Ag2InS2Cl (Cmc21); r2SCAN+rVV10; calculated density: 4.93 g/cm^3; decomposition energy (negative if stable): 39 meV per atom; cohesion energy: 3.31 eV/atom
ilmenite-type ZnGeO3; DFT-HSE06; theoretical min. direct gap: 4.61 eV
Na2CaZrF8 (I-4, no. 82); DFT-HSE06; theoretical band gap E_g: 8.4 eV
GdNi4B4 (P4_2/n, no. 86); DFT-r2SCAN (remark: the magnetic order is undecided); largest local moment: 7.03 μ_B; magnetic polarization J: 0.89 T; magnitude of the spin polarization at the Fermi level: 6 %; ferromagnetic stabilization energy relative to the lowest competing magnetic order: 0.0 meV per magnetic atom
CaOs2P2 (I4/mmm, no. 139); phonons alone in PBEsol, at 300 K; 300 K mean free path of conduction electrons: 9.5 nm
CaZrO3 (R3c, no. 161); DD-r2SCANH with spin-orbit coupling; theoretical band gap E_g: 7.1 eV
As2Te2Se (R-3m, no. 166); vdW-DF-cx; calculated density: 6.23 g/cm^3
AgIn2S3I (Ima2, no. 46), temperature: 300; Boltzmann equation in PET-MAD, on a structure that the potential relaxed and DFT didn't; relative weight of the Wigner coherence term in κ_lat at room temperature (BTE with an ML interatomic potential): 13 %; four-phonon scattering fraction for heat-carrying phonons at room temperature (BTE, MLIP): 12 %; MFP below which phonons contribute 50% of κ_lat at room temperature (ML potential, BTE): 39.6 nm
cubic BaZrO3; DD-RSH-CAM with spin-orbit coupling; theoretical DD-RSH-CAM direct–fundamental gap difference E_g,dir − E_g: 0.28 eV
KHoTi2O6 (Pmc2_1, no. 26); DFT-HSE06 (remark: 4f levels left out); theoretical min. direct gap: 4.35 eV
RbIF2 (Pnnm, no. 58); DFT-HSE06; theoretical min. direct gap: 4.18 eV
LiCd2BrCl4 (P3m1, no. 156); TASK; theoretical direct–fundamental bandgap difference (TASK): 0.10 eV
NaBeSb (P6_3/mmc, no. 194); DFT-r2SCAN; E_form: -0.3 eV/atom
TiRu2Zn (Fm-3m, no. 225); DFT-r2SCAN; E_form: -0.4 eV/atom
LiBeSb (Pnma); r2SCAN+rVV10; E_form: -0.3 eV/atom
Tl2PbBi2O6 (P-3); r2SCAN+rVV10; E_form: -1.0 eV/atom
Li7Ba2Au (R3m, no. 160), element: Ba; a learned potential, harmonic, on a structure that the potential relaxed and DFT didn't; lowest zone-center optical phonon frequency (MLIP, imaginary shown as negative): 24 cm^-1; MLIP highest zone-center phonon frequency without the non-analytical correction: 354 cm^-1; MLIP-predicted frequency of the softest cell-doubling mode (negative for an unstable mode): 13 cm^-1; largest imaginary phonon frequency from a machine-learning potential (given as negative, 0 if none): 0 cm^-1; upper limit of the phonon spectrum predicted by an ML potential: 359 cm^-1; average phonon frequency from a machine-learning interatomic potential: 180 cm^-1
Ga2Al3SiSb4 (C2, no. 5); DFT-r2SCAN; mean atomic volume: 28 Å³ per atom
Ge(TeO3)2 (P2_1, no. 4); r2SCAN, static, by perturbation theory; zero-frequency second-order non-linear optical coefficient d of the powder: 5.80 pm/V; static SHG coefficient d for parallel polarizations in the optimal direction: 7.56 pm/V
YH2Br (R-3m, no. 166); r2SCAN+rVV10 (remark: or more); m_h* along the heaviest direction: 50 m₀
K4Lu3SbSe8 (R-3m); r2SCAN+rVV10; mean atomic volume: 28 Å³ per atom
BaRe2O8 (I4/m, no. 87); DFT-HSE06; theoretical band gap E_g: 5.8 eV
BaC6 (R-3m, no. 166); DFT-r2SCAN; mean atomic volume: 12 Å³ per atom
AuSb8Te (R-3m); DFT-r2SCAN; fraction of incident solar radiation absorbed by a flat surface: 11 %; plasmonic quality factor −ε_1/ε_2 at 633 nm: 2.59; R(633 nm): 90 %; daylight transmittance at a film thickness of 10 nm: 17 %; reflectance difference between polarizations at 633 nm: 3 points; imaginary part of the interband dielectric function averaged over 800–2500 nm: 82.0